Simulation summary

Q: What does RPBE give for a (001)-oriented Cu24AsSe9S2 surface (space group P1, #1) (slab: large) (remark: relaxed again to a volume 9% larger than its try's)?
A: The RPBE E_ad(COOH) is 0.63 eV.